{"compound": "Hf2MoTe2", "space_group": "I4/mmm, tetragonal", "method": "optB86b-vdW", "ionisation energy of a free-standing layer [eV]": 4.04, "vacuum potential step across an isolated monolayer [eV]": 0.00, "theoretical band gap increase from bulk to freestanding monolayer [eV]": 0.00, "isolated-layer net areal moment density m/A [μB per nm²]": 0, "E_exf per unit area [meV/Å²]": 31.3}
{"compound": "AgSbTe3", "space_group": "R3m, rhombohedral", "method": "r²SCAN+D4", "ionisation energy of a free-standing layer [eV]": 5.26, "vacuum potential step across an isolated monolayer [eV]": 0.91, "theoretical band gap increase from bulk to freestanding monolayer [eV]": 0.00, "isolated-layer net areal moment density m/A [μB per nm²]": 0, "E_exf per unit area [meV/Å²]": 43.1}
{"compound": "GeSiTe3", "space_group": "P-31m, trigonal", "method": "r²SCAN+D4", "ionisation energy of a free-standing layer [eV]": 5.14, "vacuum potential step across an isolated monolayer [eV]": 0.00, "theoretical band gap increase from bulk to freestanding monolayer [eV]": 0.00, "isolated-layer net areal moment density m/A [μB per nm²]": 0, "E_exf per unit area [meV/Å²]": 17.8}